DFT results

At the r2SCAN level, Na2CoAlO4 in #13 shows a net magnetic moment of 0.00 μB per atom.
According to r2SCAN, RuB3 in P-6m2 has a net magnetic moment of 0.00 μB per atom.
At the r2SCAN level, V2CoC2 in #139 shows a net magnetic moment of 0.00 μB per atom.
According to r2SCAN, ErFe4Ge2 in #136 (remark: 4f moments left out) has a net magnetic moment of 1.41 μB per atom.
At the r2SCAN+rVV10 level, Cu3Al in C2 shows a net magnetic moment of 0.00 μB per atom.
At the r2SCAN level, SnGe in #186 shows a net magnetic moment of 0.00 μB per atom.
At the r2SCAN level, Cu3Co6Se8 in #166 shows a net magnetic moment of 0.00 μB per atom.
At the r2SCAN+rVV10 level, Ag2TeO2 in P321 shows a net magnetic moment of 0.00 μB per atom.